DFT results

intermetallic Y₄ScRh₅ in P4/mmm / DFT-r2SCAN / elastic shear modulus 38.1 GPa / modulus of elasticity in tension 103 GPa / Poisson's ratio 0.36 / density 7.90 g/cm3 / modulus of hydrostatic compression 122 GPa / universal anisotropy 0.05